First-principles data

According to SevenNet-l3i5 (machine-learned potential), HgPbO3 in R32 has an average volume per atom of 15.3 Å³ per atom.

At the revPBE level, B2NP in R3m shows an average volume per atom of 8.9 Å³ per atom.

At the PET-OMat-S (machine-learned potential) level, Cu6InBi in Pmm2 (+3.6% biaxial strain parallel to (001)) shows an average volume per atom of 15.6 Å³ per atom.

According to DFT-PBE, Y2CrNi5 in R3m has an average volume per atom of 14.9 Å³ per atom.